Calculated properties

Compound	Space group	Case	Functional	Remark	Result
alpha-Al2O3	R-3c	interstitial Ru, charge 0, spin 1, about S6 symmetry, nucleus: O with 4 Al at 1.86 to 1.98 Å, 4.68 Å from the atom with the most spin, mean of 6 alike	PBEsol on HSE06 geometries	the ground state is unsure	isotropic hyperfine parameter a for ¹⁷O -2.36 MHz; anisotropic ¹⁷O hyperfine coupling constant b (A∥ = a + 2b) -0.26 MHz; quadrupolar coupling constant χ of oxygen-17 2.18 MHz; net spin within the atom's Voronoi cell 0.003 electrons
AlCl3* on Al-terminated θ-CuAl2(001) with 2.2 hfac/nm²	-	1.83 nm² cell, hfac: hexafluoroacetylacetonate	optB88-vdW//rev-vdW-DF2	the same calculation in rev-vdW-DF2 missed its lab check on clean surfaces; the layer rearranges into a lower form than its reference; the search may have missed a lower arrangement of the layer	adsorption energy, with more negative values meaning stronger binding -1.38 eV
clean (-111) surface of monoclinic HfO2	-	ordered monolayer of the carboxylic acid C7HF5O2 (R-COOH → RCOO* + H*, R = pentafluorophenyl, H* on a surface anion), 2.29 molecules per nm², 1 per cell	BEEF-vdW on rev-vdW-DF2 geometries	this kind of calculation missed its lab check; such changes were mostly too negative	coating-induced work function change Δφ from the vacuum level shift under flat-band conditions -0.47 eV
Si DB backed by three Si atoms near the Si(001)/Al2O3 interface	-	0.9 Å into the Si from interface 1, the upper (001) face of Si against Al2O3, total charge 0, reaction: Si• + HF → Si-F + H	HISS	one path at one site in one model; not checked against measurements	ΔE_rxn (separated reactants → separated products) 0.54 eV
H-covered 3C-SiC(001)-2×1	-	reaction SiCl2(g) + H* → SiHCl2* (insertion in a surface bond) at a surface Si atom, 1.52 nm² cell	r2SCAN+rVV10	-	ΔZPE‡ (transition state minus adsorbed state) -0.02 eV; difference in zero-point energy between the transition state and the separated reactants -0.01 eV; ZPE contribution to the adsorption energy of the precursor state before reaction 0.01 eV; change in the product's energy relative to the separated reactants on including ZPE 0.06 eV
initially bare Si(111), with adatoms and rest atoms (2×2), after adsorbing 11.7 F per nm²	-	reaction 1/2 F2(g) → F(surface), 1.53 nm² cell	rev-vdW-DF2//r2SCAN+rVV10	r2SCAN+rVV10 missed its lab check on metals; a rebuilt layer, which a real surface needn't reach	average reaction energy from zero to this coverage -4.43 eV; mean reaction energy between 10.4 nm⁻² and this coverage -4.32 eV
amorphous In-Zn-O with In:Zn = 1:1	-	O atom (bonded to 2 In and 2 Zn; 2.92 Å from the defect) at an O vacancy (charge +2; the missing O was bonded to 2 In and 2 Zn; nearest metals In at 2.2 Å, Zn at 2.3 Å, Zn at 2.5 Å, In at 2.7 Å and Zn at 2.9 Å)	LAK on r2SCAN geometries	such values missed their lab check; a learned potential made the glass; includes a lasting rearrangement of the glass	¹⁷O NMR quadrupolar coupling parameter C_Q -1.80 MHz
a-In–Ga–Zn–O with cation ratio In:Ga:Zn = 2:1:3	-	O atom (bonded to 2 In and 2 Zn; 3.61 Å from the defect) at interstitial H (charge -1; as a hydroxyl; nearest metals Zn at 2.3 Å, In at 2.5 Å, Zn at 2.6 Å, In at 2.8 Å and In at 2.8 Å)	HSE06 on r2SCAN geometries	such values missed their lab check; a learned potential made the glass; it may ionize in a larger cell; metals trap two of the electrons, and in HSE06 such forms are almost never as stable as charge +1	¹⁷O NMR quadrupolar coupling parameter C_Q 2.60 MHz